Calculated properties

Formula  Theory  Remark  Energy of substitutional Co relative to the lowest-energy Co configuration there [eV]  Energy of the Co_Cu–V_Cu pair relative to the most stable Co state there [eV]  Co interstitial(cy) energy relative to the Co ground-state configuration there [eV]
Co diffusion along the Σ17 (410)[001] symmetric tilt grain boundary in fcc Cu  PBEsol  the same calculation in r2SCAN missed its lab check  0.00  0.45  0.26